Calculated properties

- Bi2Pd (space group I4/mmm, No. 139): MACE-MPA-0 (machine-learned potential) ΔHf -0.2 eV/atom
- CaInO2Cl (space group C2/m, No. 12): DFT (LDA) ΔHf -2.3 eV/atom
- K2PF5 (space group I4mm, No. 107): mBEEF ΔHf -2.7 eV/atom
- MoCrB2 (space group Amm2, No. 38): DFT (r2SCAN) ΔHf -0.4 eV/atom